Simulation summary

| Formula | Symmetry | System | Theory | Remark | n_defect for a 10% reduction in κL at 300 K [cm⁻³] | n_defect for a 50% reduction in κL at 300 K [cm⁻³] |
|---|---|---|---|---|---|---|
| 4H-SiC | P63mc | Au on C's site, 4H polytype, hexagonal (h) C site, charge +3, no free-carrier scattering, averaged over directions | PBEsol (partly with r2SCAN force constants) + T-matrix and Boltzmann transport | the same calculation in r2SCAN missed its lab check on dopants that give free carriers; the defect's scattering is probably a little low; from a small supercell, whose images affect the defect strongly | 1.5e+18 | 3.3e+19 |